| formula | symmetry | functional | volume [Å³/atom] |
|---|---|---|---|
| AuAgK₂S₂ | C2/m | r2SCAN+rVV10 | 25.8 |